compound, symmetry, case, functional, remark, ΔE_f [eV]
In4ZrSc5, P4/mmm, "In_Sc⁰ (site 3 of 3), 40-atom cell, μ_i = μ_i(pure element)", PET-OMat-S (machine-learned potential), -, 0.1
YScCTe, P63mc, "neutral C interstitial, 32-atom cell, from the pure elements", PET-OMat-S (machine-learned potential), -, 0.4
β-KP2BiSe6, -, "V_Se⁰ (site 2 of 6), 40-atom cell, μ_i = μ_i(pure element)", HSE, -, 0.8
AuPtMg2Ba, I4mm, "C_i⁰, 25-atom cell, μ_i = μ_i(pure element)", DFT-LDA, doubtful: it includes the strain energy of another functional's geometry, 1.9
HfSnS2Te2, P-3m1, "neutral S vacancy, 24-atom cell, from the pure elements", rVV10, -, 1.5
Zn4Pt2La3, C2/m, "V_Zn⁰ (next to 1 Pt and 2 Zn), 27-atom cell, μ_i = μ_i(pure element)", vdW-DF-cx, doubtful: it includes the strain energy of another functional's geometry, 1.4
In5Ir, I4/mcm, "B_i⁰, Ir-rich environment, 24 atoms per supercell", SCAN, doubtful: it includes the strain energy of another functional's geometry, 1.9
Mn3Se4Te2, P3m1, "Te_Se⁰ (site 1 of 4), 36-atom cell, μ_i = μ_i(pure element)", MACE-MPA-0 (machine-learned potential), doubtful: it includes the strain energy of another functional's geometry, 0.3
La2CaSe4, P2/m, "Ca_La⁰ (site 1 of 2), 28-atom cell, μ_i = μ_i(pure element)", DFT-LDA, doubtful: it includes the strain energy of another functional's geometry, 1.7
ZnNb4Si, P4/mcc, "V_Si⁰, 24-atom cell, μ_i = μ_i(pure element)", r²SCAN+D3(BJ), -, 4.0
SnRu, Pm-3m, "V_Ru⁰, Sn-rich environment, 32 atoms per supercell", MS-PBEl, doubtful: it includes the strain energy of another functional's geometry, 0.1
ordered K0.5Na0.5MgBi, P4mm, "V_K⁰, 24-atom cell, μ_i = μ_i(pure element)", PET-OMat-S (machine-learned potential), -, 1.4